## a-SiO$_{2}$ with an OH site density of 4.1 sites/nm², MoO2Cl2 adsorbed on a full inhibitor layer of aniline (bound by aniline + OH* → C6H6N* + H2O; 3.4 per nm²), 1.45 nm² periodic slab model
transition-state theory on HSE06-D3(BJ)//r²SCAN+rVV10 results
remark: not checked against measurements; one patch of a glass that a learned potential made; the slab has a lower form; with estimated vibrations
k$_{B}$ T² d ln k$_{des}$/dT for molecular desorption at 400 °C: 0.55 eV
log10 of the rate constant for non-dissociative desorption in s⁻¹ at 250 °C: 11.1
log10 of the rate constant for non-dissociative desorption in s⁻¹ at 400 °C: 12.3
log10 of the rate constant for non-dissociative desorption in s⁻¹ at 550 °C: 13.0